Relaxed structures from a DFT study of Te on Si's site at the 90° Shockley partial in Si (Fd-3m)

They can include metastable forms and reference structures, such as a clean host or a free molecule. Learned potentials proposed many of the starting structures, and made any amorphous part.

The defect in the dipole's cell (Si575Te, charge +1, net moment 1 μB), relaxed in r2SCAN:
576
Lattice="18.8433 -18.9121 -0.0004 21.0148 18.9121 -0.0003 0 0 15.3992" pbc="T T T"
Si 16.479 -12.98 0.035
Si 23.091 -12.996 0.042
Si 18.691 -12.197 0.032
Si 25.263 -12.162 0.037
Si 11.94 -9.841 0.025
Si 7.476 -6.656 0.047
Si 9.706 -5.787 0.043
Si 30.769 3.401 0.041
Si 30.741 5.811 0.032
Si 32.971 6.676 0.038
Si 26.27 9.035 0.009
Si 21.792 9.846 -0.002
Si 28.501 9.858 0.028
Si 15.173 12.176 0.023
Si 21.758 12.207 0.033
Si 17.352 12.995 0.027
Si 23.974 12.992 0.044
Si 21.017 -16.155 0.092
Si 16.591 -15.338 0.07
Si 9.693 -3.372 0.065
Si 31.815 -2.908 0.08
Si 5.07 -2.752 0.102
Si 38.017 -0.392 0.133
Si 35.403 2.772 0.07
Si 8.652 2.896 0.126
Si 4.349 3.564 0.097
Si 17.259 15.345 0.071
Si 23.875 15.353 0.083
Si 19.435 16.156 0.078
Si 2.487 0.399 0.178
Si 35.794 0.423 0.152
Si 4.743 -0.396 0.254
Si 31.438 -0.623 0.437
Si 9.089 0.617 0.53
Si 29.228 -0.612 1.418
Si 11.356 0.629 1.425
Si 24.599 0.431 1.618
Si 15.733 -0.395 1.691
Si 26.452 -3.59 1.794
Si 13.143 -3.472 1.822
Si 19.88 -3.546 1.83
Si 28.664 -2.866 1.799
Si 22.116 -2.752 1.815
Si 15.442 -2.74 1.819
Si 22.375 -0.404 1.774
Si 17.992 0.398 1.756
Si 18.285 2.746 1.817
Si 11.779 2.909 1.784
Si 13.992 3.599 1.802
Si 20.524 3.55 1.832
Si 14.057 5.938 1.842
Si 15.309 -9.825 1.923
Si 21.952 -9.848 1.918
Si 28.528 -9.799 1.867
Si 17.537 -9.05 1.914
Si 24.149 -9.043 1.909
Si 30.739 -6.769 1.867
Si 17.557 -6.689 1.874
Si 24.165 -6.698 1.87
Si 13.086 -5.851 1.876
Si 19.788 -5.905 1.867
Si 26.377 -5.934 1.851
Si 25.016 2.742 1.852
Si 27.358 3.407 1.872
Si 27.375 5.814 1.907
Si 20.637 5.909 1.869
Si 16.262 6.709 1.864
Si 22.873 6.692 1.882
Si 9.693 6.797 1.861
Si 16.284 9.054 1.902
Si 22.906 9.056 1.918
Si 11.907 9.822 1.868
Si 25.139 9.836 1.93
Si 18.482 9.854 1.913
Si 17.71 -16.142 2.009
Si 19.906 -15.351 2.01
Si 13.131 -12.986 1.964
Si 19.797 -12.995 1.966
Si 15.351 -12.191 1.955
Si 21.994 -12.202 1.961
Si 10.824 -9.019 1.952
Si 10.829 -6.617 1.955
Si 32.922 -5.968 1.956
Si 6.321 -5.89 1.978
Si 32.864 -3.635 2.017
Si 6.246 -3.517 2.015
Si 35.009 -2.764 1.999
Si 8.466 -2.651 2.026
Si 32.04 2.709 1.973
Si 5.445 2.765 2.033
Si 34.245 3.561 1.985
Si 7.573 3.658 2.039
Si 7.515 5.99 1.968
Si 29.622 6.637 1.951
Si 29.618 9.039 1.95
Si 18.445 12.208 1.952
Si 25.112 12.21 1.963
Si 20.644 13.001 1.963
Si 20.541 15.357 2.004
Si 22.738 16.148 2.015
Si 1.421 -0.403 2.1
Si 34.792 -0.4 2.087
Si 39.03 0.409 2.086
Si 5.809 0.418 2.204
Si 32.597 0.39 2.17
Si 8.088 -0.314 2.389
Si 12.37 -0.305 3.419
Si 14.662 0.408 3.592
Si 29.321 0.376 3.583
Si 12.022 -2.646 3.74
Si 19.059 -0.401 3.688
Si 21.307 0.416 3.696
Si 14.999 2.751 3.718
Si 17.221 3.543 3.745
Si 10.778 3.757 3.734
Si 18.636 -9.849 3.845
Si 25.232 -9.826 3.839
Si 20.849 -9.067 3.839
Si 14.192 -9.027 3.845
Si 27.431 -9.05 3.794
Si 14.205 -6.653 3.806
Si 20.86 -6.713 3.8
Si 27.432 -6.728 3.783
Si 29.645 -6.017 3.782
Si 16.456 -5.896 3.795
Si 23.074 -5.935 3.795
Si 29.642 -3.7 3.753
Si 23.113 -3.584 3.763
Si 16.544 -3.536 3.751
Si 25.364 -2.99 3.764
Si 18.802 -2.751 3.753
Te 25.899 -0.458 3.783
Si 28.646 2.673 3.766
Si 21.609 2.762 3.755
Si 23.877 3.536 3.762
Si 17.328 5.9 3.784
Si 23.986 5.902 3.801
Si 10.786 6.062 3.773
Si 13.003 6.743 3.771
Si 19.544 6.699 3.797
Si 26.245 6.658 3.811
Si 26.268 9.044 3.849
Si 13.006 9.064 3.79
Si 19.576 9.057 3.833
Si 15.201 9.843 3.831
Si 21.792 9.846 3.845
Si 21.017 -16.155 3.945
Si 16.574 -15.347 3.928
Si 16.468 -12.988 3.89
Si 23.091 -12.995 3.893
Si 18.681 -12.207 3.886
Si 25.264 -12.16 3.886
Si 11.958 -9.813 3.876
Si 7.478 -6.658 3.897
Si 9.707 -5.788 3.893
Si 9.695 -3.373 3.915
Si 31.749 -2.782 3.906
Si 35.379 2.767 3.935
Si 30.872 3.504 3.891
Si 4.349 3.565 3.947
Si 30.795 5.879 3.88
Si 33.01 6.717 3.888
Si 28.503 9.855 3.877
Si 15.168 12.179 3.875
Si 21.759 12.207 3.882
Si 17.344 13.005 3.881
Si 23.974 12.991 3.893
Si 17.248 15.359 3.927
Si 23.875 15.352 3.934
Si 19.426 16.162 3.936
Si 5.07 -2.752 3.953
Si 37.962 -0.391 4.024
Si 2.489 0.4 4.033
Si 8.652 2.896 3.976
Si 4.744 -0.396 4.105
Si 31.496 -0.416 4.054
Si 35.708 0.41 4.067
Si 9.092 0.617 4.38
Si 11.36 0.629 5.274
Si 28.311 -0.681 5.39
Si 15.734 -0.395 5.542
Si 22.303 -0.408 5.64
Si 17.993 0.398 5.61
Si 11.781 2.91 5.633
Si 28.526 -9.8 5.716
Si 30.736 -6.78 5.706
Si 17.551 -6.695 5.728
Si 24.13 -6.735 5.732
Si 26.339 -6.011 5.721
Si 13.085 -5.852 5.728
Si 19.781 -5.912 5.724
Si 26.397 -3.692 5.73
Si 19.868 -3.553 5.689
Si 13.144 -3.472 5.673
Si 28.586 -2.957 5.675
Si 22.101 -2.761 5.701
Si 15.442 -2.74 5.671
Si 18.285 2.745 5.667
Si 24.996 2.756 5.679
Si 27.343 3.429 5.658
Si 13.994 3.598 5.651
Si 20.522 3.551 5.684
Si 27.367 5.829 5.716
Si 14.058 5.937 5.69
Si 20.637 5.909 5.718
Si 16.263 6.708 5.713
Si 22.873 6.693 5.728
Si 9.692 6.796 5.71
Si 16.284 9.053 5.749
Si 11.907 9.814 5.711
Si 13.113 -13.001 5.824
Si 19.79 -13.003 5.817
Si 15.337 -12.203 5.812
Si 21.986 -12.214 5.812
Si 21.938 -9.865 5.77
Si 15.301 -9.834 5.776
Si 17.531 -9.057 5.767
Si 24.132 -9.07 5.763
Si 10.823 -9.021 5.804
Si 10.828 -6.618 5.807
Si 6.322 -5.89 5.827
Si 32.901 -5.937 5.784
Si 32.83 -3.59 5.825
Si 24.498 0.444 5.766
Si 7.514 5.99 5.817
Si 29.62 6.631 5.797
Si 29.618 9.035 5.804
Si 22.906 9.057 5.764
Si 25.139 9.837 5.776
Si 18.481 9.855 5.761
Si 18.444 12.21 5.799
Si 25.113 12.21 5.811
Si 20.643 13 5.811
Si 17.706 -16.146 5.862
Si 19.901 -15.356 5.862
Si 6.248 -3.518 5.864
Si 8.467 -2.651 5.875
Si 34.979 -2.749 5.853
Si 39.029 0.408 5.942
Si 31.993 2.703 5.865
Si 5.446 2.765 5.883
Si 34.215 3.541 5.857
Si 7.573 3.658 5.888
Si 20.539 15.356 5.853
Si 22.736 16.146 5.865
Si 1.421 -0.405 5.951
Si 34.57 -0.407 5.985
Si 32.258 0.344 6.119
Si 5.811 0.418 6.053
Si 8.09 -0.314 6.238
Si 12.373 -0.304 7.269
Si 14.664 0.408 7.444
Si 27.833 0.355 7.416
Si 27.425 -6.76 7.647
Si 29.638 -6.064 7.624
Si 16.446 -5.905 7.648
Si 29.644 -3.76 7.61
Si 23.167 -3.557 7.627
Si 16.536 -3.543 7.605
Si 18.793 -2.756 7.613
Si 25.38 -2.773 7.614
Si 12.023 -2.646 7.59
Si 19.043 -0.402 7.553
Si 25.611 -0.417 7.603
Si 21.285 0.413 7.583
Si 28.387 2.665 7.628
Si 15 2.751 7.569
Si 21.609 2.759 7.605
Si 17.222 3.542 7.596
Si 23.879 3.546 7.617
Si 10.78 3.758 7.583
Si 17.329 5.898 7.632
Si 23.984 5.909 7.649
Si 10.787 6.063 7.622
Si 13.004 6.744 7.619
Si 19.544 6.699 7.646
Si 13.005 9.065 7.637
Si 16.466 -12.991 7.742
Si 23.088 -13.001 7.744
Si 18.68 -12.208 7.737
Si 25.26 -12.169 7.738
Si 11.933 -9.849 7.728
Si 18.638 -9.849 7.698
Si 25.226 -9.838 7.693
Si 20.851 -9.061 7.691
Si 27.427 -9.074 7.652
Si 14.172 -9.049 7.697
Si 7.478 -6.658 7.747
Si 14.194 -6.669 7.658
Si 20.868 -6.704 7.656
Si 23.08 -5.911 7.653
Si 9.707 -5.788 7.744
Si 30.723 5.797 7.74
Si 26.246 6.654 7.65
Si 32.958 6.664 7.743
Si 26.267 9.041 7.692
Si 19.576 9.057 7.681
Si 21.793 9.845 7.693
Si 15.196 9.855 7.67
Si 28.502 9.856 7.727
Si 15.159 12.195 7.705
Si 21.759 12.206 7.73
Si 17.34 13.007 7.725
Si 23.975 12.991 7.741
Si 21.016 -16.158 7.794
Si 16.57 -15.35 7.781
Si 9.696 -3.373 7.765
Si 31.763 -2.864 7.786
Si 5.071 -2.753 7.801
Si 35.375 2.761 7.79
Si 8.654 2.896 7.825
Si 30.737 3.38 7.756
Si 4.348 3.561 7.798
Si 17.237 15.359 7.771
Si 23.876 15.351 7.782
Si 19.417 16.16 7.78
Si 37.929 -0.397 7.853
Si 2.491 0.397 7.881
Si 35.658 0.398 7.893
Si 4.747 -0.397 7.954
Si 31.266 -0.59 8.133
Si 9.096 0.618 8.228
Si 29.025 -0.626 9.13
Si 11.361 0.63 9.123
Si 15.729 -0.395 9.399
Si 19.877 -3.551 9.542
Si 26.42 -3.607 9.532
Si 13.142 -3.474 9.524
Si 28.63 -2.907 9.5
Si 15.439 -2.741 9.524
Si 22.108 -2.747 9.545
Si 22.343 -0.395 9.508
Si 17.985 0.399 9.473
Si 24.574 0.414 9.514
Si 18.286 2.747 9.519
Si 24.964 2.751 9.548
Si 11.782 2.911 9.483
Si 13.995 3.6 9.502
Si 20.525 3.551 9.537
Si 14.058 5.939 9.54
Si 21.948 -9.853 9.62
Si 15.296 -9.841 9.626
Si 28.528 -9.81 9.573
Si 17.527 -9.059 9.617
Si 24.143 -9.05 9.612
Si 30.738 -6.791 9.559
Si 17.55 -6.697 9.579
Si 24.158 -6.708 9.578
Si 32.913 -5.971 9.644
Si 13.083 -5.854 9.578
Si 19.781 -5.909 9.576
Si 26.363 -5.943 9.558
Si 27.267 3.492 9.552
Si 20.637 5.909 9.568
Si 27.342 5.868 9.59
Si 16.263 6.711 9.558
Si 22.873 6.695 9.58
Si 9.694 6.789 9.563
Si 16.283 9.057 9.59
Si 22.906 9.058 9.614
Si 11.908 9.806 9.564
Si 25.14 9.835 9.623
Si 18.482 9.854 9.609
Si 18.443 12.209 9.645
Si 17.707 -16.146 9.709
Si 19.903 -15.354 9.71
Si 13.1 -13.016 9.671
Si 19.794 -12.999 9.667
Si 15.327 -12.211 9.66
Si 21.991 -12.206 9.662
Si 10.818 -9.025 9.654
Si 10.827 -6.621 9.657
Si 6.322 -5.89 9.676
Si 32.85 -3.638 9.698
Si 6.248 -3.518 9.713
Si 34.986 -2.758 9.707
Si 8.468 -2.651 9.724
Si 31.968 2.661 9.706
Si 5.448 2.763 9.732
Si 34.191 3.525 9.699
Si 7.575 3.656 9.738
Si 7.515 5.986 9.668
Si 29.603 6.63 9.655
Si 29.614 9.034 9.655
Si 25.113 12.208 9.659
Si 20.643 12.998 9.658
Si 20.538 15.355 9.697
Si 22.736 16.144 9.712
Si 1.411 -0.408 9.79
Si 39.013 0.403 9.772
Si 34.606 -0.413 9.851
Si 5.818 0.417 9.9
Si 32.314 0.313 10.001
Si 8.094 -0.314 10.086
Si 12.367 -0.304 11.12
Si 28.039 0.311 11.143
Si 25.746 -0.406 11.34
Si 14.656 0.41 11.296
Si 29.651 -3.75 11.442
Si 25.414 -2.748 11.444
Si 12.02 -2.646 11.44
Si 19.053 -0.401 11.409
Si 21.3 0.411 11.433
Si 15 2.753 11.42
Si 17.223 3.546 11.446
Si 10.779 3.754 11.435
Si 18.642 -9.845 11.545
Si 25.231 -9.832 11.54
Si 20.856 -9.054 11.539
Si 27.427 -9.057 11.496
Si 14.172 -9.048 11.546
Si 14.194 -6.668 11.507
Si 20.88 -6.696 11.502
Si 27.428 -6.738 11.483
Si 29.644 -6.055 11.473
Si 16.447 -5.904 11.498
Si 23.094 -5.895 11.496
Si 16.539 -3.542 11.455
Si 23.194 -3.54 11.462
Si 18.797 -2.753 11.461
Si 28.409 2.652 11.451
Si 21.606 2.76 11.464
Si 23.868 3.552 11.476
Si 17.328 5.903 11.482
Si 23.976 5.913 11.507
Si 10.787 6.058 11.475
Si 13.004 6.741 11.471
Si 19.546 6.698 11.497
Si 26.23 6.678 11.519
Si 13.007 9.061 11.491
Si 19.577 9.056 11.53
Si 15.204 9.836 11.523
Si 21.794 9.843 11.544
Si 21.021 -16.156 11.64
Si 16.57 -15.349 11.625
Si 16.467 -12.99 11.588
Si 23.092 -12.997 11.592
Si 18.681 -12.204 11.584
Si 25.264 -12.164 11.586
Si 11.934 -9.848 11.577
Si 7.477 -6.656 11.597
Si 9.706 -5.788 11.593
Si 9.693 -3.373 11.615
Si 31.78 -2.887 11.645
Si 5.071 -2.754 11.649
Si 35.374 2.759 11.631
Si 30.742 3.382 11.599
Si 4.352 3.564 11.645
Si 30.729 5.797 11.587
Si 32.959 6.666 11.59
Si 26.261 9.056 11.552
Si 28.499 9.858 11.578
Si 15.173 12.169 11.56
Si 21.759 12.204 11.578
Si 17.347 13 11.576
Si 23.977 12.985 11.591
Si 23.878 15.347 11.629
Si 17.25 15.352 11.62
Si 19.427 16.157 11.629
Si 37.954 -0.396 11.705
Si 2.498 0.399 11.715
Si 35.695 0.4 11.746
Si 8.653 2.895 11.676
Si 4.75 -0.397 11.795
Si 31.334 -0.607 12.019
Si 9.091 0.617 12.08
Si 29.078 -0.617 12.991
Si 11.357 0.628 12.976
Si 15.725 -0.394 13.246
Si 28.655 -2.897 13.345
Si 22.416 -0.392 13.331
Si 17.98 0.401 13.317
Si 24.687 0.402 13.286
Si 11.78 2.908 13.334
Si 28.527 -9.802 13.417
Si 30.742 -6.784 13.409
Si 17.558 -6.692 13.426
Si 24.167 -6.699 13.421
Si 13.082 -5.853 13.426
Si 19.79 -5.903 13.421
Si 26.372 -5.929 13.402
Si 26.441 -3.591 13.367
Si 13.141 -3.473 13.373
Si 19.891 -3.545 13.385
Si 15.438 -2.74 13.371
Si 22.126 -2.739 13.379
Si 18.285 2.748 13.371
Si 24.99 2.746 13.386
Si 27.29 3.482 13.384
Si 13.993 3.6 13.353
Si 20.525 3.551 13.392
Si 14.058 5.939 13.393
Si 20.636 5.909 13.423
Si 27.352 5.86 13.433
Si 16.263 6.709 13.413
Si 22.872 6.695 13.438
Si 9.693 6.795 13.411
Si 16.285 9.054 13.449
Si 11.908 9.812 13.414
Si 13.108 -13.01 13.517
Si 19.8 -12.994 13.513
Si 15.334 -12.205 13.507
Si 21.996 -12.201 13.509
Si 15.301 -9.836 13.474
Si 21.954 -9.847 13.467
Si 17.532 -9.054 13.465
Si 10.82 -9.022 13.502
Si 24.149 -9.043 13.459
Si 10.827 -6.619 13.506
Si 32.926 -5.99 13.492
Si 6.32 -5.889 13.527
Si 32.878 -3.664 13.543
Si 31.986 2.665 13.549
Si 34.205 3.532 13.544
Si 7.515 5.988 13.518
Si 29.609 6.633 13.5
Si 29.616 9.036 13.502
Si 22.905 9.058 13.47
Si 25.139 9.833 13.487
Si 18.484 9.851 13.459
Si 18.448 12.204 13.495
Si 25.112 12.207 13.517
Si 20.647 12.996 13.508
Si 20.544 15.351 13.547
Si 17.718 -16.141 13.551
Si 19.911 -15.349 13.555
Si 6.245 -3.517 13.564
Si 35.004 -2.762 13.556
Si 8.465 -2.651 13.575
Si 1.44 -0.405 13.631
Si 39.061 0.412 13.606
Si 5.445 2.764 13.582
Si 7.573 3.657 13.588
Si 22.741 16.144 13.559
Si 34.656 -0.412 13.7
Si 5.807 0.417 13.751
Si 8.086 -0.314 13.938
Si 32.38 0.324 13.854
Si 12.366 -0.305 14.97
Si 28.103 0.329 15.019
Si 14.655 0.409 15.144
Si 19.065 -0.401 15.239
Si 25.796 -0.408 15.17
Si 21.322 0.407 15.246
Si 27.428 -9.054 15.345
Si 20.885 -6.692 15.348
Si 27.434 -6.734 15.326
Si 29.649 -6.043 15.325
Si 16.45 -5.901 15.344
Si 23.1 -5.893 15.34
Si 29.665 -3.736 15.294
Si 16.541 -3.54 15.3
Si 23.198 -3.537 15.3
Si 18.799 -2.752 15.3
Si 25.419 -2.743 15.279
Si 12.02 -2.646 15.289
Si 28.44 2.666 15.291
Si 14.997 2.751 15.27
Si 21.622 2.755 15.313
Si 17.218 3.545 15.297
Si 23.894 3.535 15.322
Si 10.778 3.757 15.284
Si 17.326 5.901 15.335
Si 10.786 6.062 15.323
Si 13.002 6.747 15.323
Si 19.542 6.701 15.348
Si 13.005 9.069 15.343
Si 18.648 -9.839 15.393
Si 25.232 -9.828 15.388
Si 14.177 -9.043 15.393
Si 20.862 -9.05 15.387
Si 14.197 -6.664 15.355
Si 23.988 5.901 15.358
Si 26.251 6.644 15.38
Si 19.575 9.059 15.383
Si 15.202 9.842 15.38
